Simulation summary

Task: estimate the r2SCAN meta-GGA result for C_Si near the nitrided SiO2/4H-SiC(11-20) interface (2.3 Å deep in the 4H-SiC, measured from interface 1) (remark: one site in one model; one charge is only metastable; the same calculation in HSE06 missed its lab check).
Answer: transition level above valence band of 4H-SiC (+1/0) -0.49 eV, transition level above valence band of 4H-SiC (0/-1) 2.80 eV, transition level above valence band of 4H-SiC (0/-2) 2.90 eV and transition level above valence band of 4H-SiC (-1/-2) 3.00 eV